Simulation summary

AgKRb4Te2H2 (space group I4/mmm, no. 139)
functional: PBEsol
transverse sound velocity vt of the polycrystalline aggregate: 1.627 km/s
Debye temperature from elastic wave velocities: 172.2 K